Calculated properties

compound	space group	system	functional	mean E_surf [J/m2]	mean surface stress (f_xx + f_yy)/2 (tension positive) [N/m]
(110) Np2Co2In surface	P4/mbm	terminated by Np over 2 In and, on the other side, terminated by Co over Np2Co2	r²SCAN	1.37	-0.2